Within HISS, trigonal Sc3Ag2Cu in No. 164 is found to have a density of states within about 0.4 eV of the Fermi level of 0.536 states/eV per atom.

Within GGA-PBEsol, tetragonal CaAgCl4 in No. 140 is found to have a density of states within about 0.4 eV of the Fermi level of 0.351 states/eV per atom.

tetragonal Hf4CO2N in No. 123 (on the lattice of Ti4CO2N) was studied in r²SCAN, where its density of states within about 0.4 eV of the Fermi level equals 0.269 states/eV per atom.

CaCu2O3 in Pmmn was studied in SG4, where its density of states within about 0.4 eV of the Fermi level equals 0.288 states/eV per atom.

orthorhombic Cu2CdSiS4 in No. 39 was studied in r2SCAN+SOC, where its density of states within about 0.4 eV of the Fermi level equals 0.207 states/eV per atom.

tetragonal Ti4Mn2Ir4NiPtAl4 in No. 121 (on the lattice of Hf4Mn2Ir4NiPtAl4) was studied in r²SCAN, where its density of states within about 0.4 eV of the Fermi level equals 0.366 states/eV per atom.

tetragonal ordered Hf0.5Ti0.5In2Al3 in No. 121 was studied in HSE06, where its density of states within about 0.4 eV of the Fermi level equals 0.398 states/eV per atom.

Within HSE06, orthorhombic Zr6FeCd5 in No. 71 (on the lattice of Zr6FeZn5) is found to have a density of states within about 0.4 eV of the Fermi level of 0.335 states/eV per atom.

tetragonal Sc3IrRhPb in No. 99 was studied in LDA, where its density of states within about 0.4 eV of the Fermi level equals 0.594 states/eV per atom.

Within r²SCAN, GdCo2Ge2 in I4/mmm (+4.5% shear strain between [001] and [100]) (remark: doubtful) is found to have a density of states within about 0.4 eV of the Fermi level of 0.503 states/eV per atom, an energy relative to the unstrained cell of 3.087 meV/atom and a shear stress of 4.352 GPa.

Fe3Ir8 in C2/m (+1.12% shear strain between [001] and [010]) was studied in GGA-PBEsol, where its density of states within about 0.4 eV of the Fermi level equals 1.058 states/eV per atom, its spin polarisation near the Fermi level equals 1.11 %, its largest spin moment on one atom equals 2.344 μB, its energy relative to the unstrained cell equals 1.133 meV/atom and its shear stress equals 2.458 GPa.

Within GAM, rhombohedral In7PBi4Sb2 in No. 160 is found to have a density of states within about 0.4 eV of the Fermi level of 0.107 states/eV per atom.

Within LDA, LiAgCu4Ga2S8 in Amm2 (+2% biaxial strain in the (010) plane) is found to have a density of states within about 0.4 eV of the Fermi level of 0.642 states/eV per atom.

Co3Au3Sn2 in Pm (+2% uniaxial strain along [010], other dimensions held) was studied in HSE12s (remark: doubtful: the cells may be in different spin or electronic states, so their differences needn't come from the stated change), where its density of states within about 0.4 eV of the Fermi level equals 0.266 states/eV per atom and its largest spin moment on one atom equals 1.976 μB.

Within GGA-PBEsol, monoclinic Y5HfN6 in No. 12 is found to have a density of states within about 0.4 eV of the Fermi level of 0.122 states/eV per atom, a shear modulus (Hill average) of 140.5 GPa, a Young's modulus (Hill average) of 337.6 GPa, a Poisson's ratio (Hill average) of 0.201, a longitudinal speed of sound in a polycrystal of 7.248 km/s and a transverse speed of sound in a polycrystal of 4.433 km/s.

tetragonal ordered ScHf2.5Zr0.5N4 in No. 139 (-3% biaxial strain in the (110) plane) was studied in r²SCAN, where its density of states within about 0.4 eV of the Fermi level equals 0.263 states/eV per atom, its energy relative to the unstrained cell equals 47.66 meV/atom and its mean in-plane stress, positive in tension equals -23.48 GPa.